Computed values

r2SCAN predicts that a Ti atom (bonded to 3 N at 2.01 to 2.10 Å and 2 O at 2.02 to 2.19 Å; 2.0 Å from the defect's centre; in the electrode's outer plane) at an O vacancy (0.9 Å outside the electrode's outer plane) in a stack of (001)-oriented monoclinic HfO2 between two (111)-oriented TiN electrodes (remark: one small model of the interface) has a Bader charge of Ti (ground state) of 1.45 e.
r2SCAN on r2SCAN+rVV10 geometries gives a surface Ti atom (bonded to 9 Ti, and to O of the adsorbate; level with the adsorbate-free surface's top heavy atom; one of 6 alike) beside reacted RuO4 (split into ORu (on Ti) and 3 × O (on Ti)) on Ti(0001) (clean surface) (at a coverage of 0.84/nm²) (remark: other products may be lower) a Bader charge of Ti (ground state) of 0.22 e, a Bader charge of Ti (with the core hole, counting its charge) of -0.29 e and a range of the initial-state Ti 2p3/2 shifts over the like atoms (highest less lowest) of 0.19 eV.
r2SCAN on r2SCAN+rVV10 geometries gives a surface Ti atom (bonded to 8 Si, and to Cl of the adsorbate; 0.1 Å above the adsorbate-free surface's top heavy atom; one of 2 alike) beside intact adsorbed MoOCl4 on bare (001) surface of C54-TiSi2 (at a coverage of 0.64/nm²) (remark: the thin slab distorts; the surface is metastable, as it has a lower form; partly dissociated, with a bond stretched by over 18%; at best metastable, as a reacted form is lower) a Bader charge of Ti (ground state) of 1.32 e and a local spin moment of Ti (ground state) of 0.01 μB.
r2SCAN on r2SCAN+rVV10 geometries predicts that a Ti atom (in C12H21O5Ti; bonded to 2 O and 3 C, and to O of the surface) of the adsorbed product of the step O-Ti(C5Me5)(OMe)2* + O3 → O-Ti(OMe)2(C5Me5O3)* (earlier: Ti(C5Me5)(OMe)3 binds at O-H and loses OMe as MeOH) on hydroxylated α-cristobalite SiO2(101) (single silanols, 4.9 OH/nm²) (at a coverage of 0.61/nm²) (remark: the product may have lower forms) has a Bader charge of Ti (ground state) of 2.09 e, a Bader charge of Ti (with the core hole, counting its charge) of 1.82 e and an adsorbate's gain of Bader electrons with the core hole (which overstates the charge transfer) of 0.25.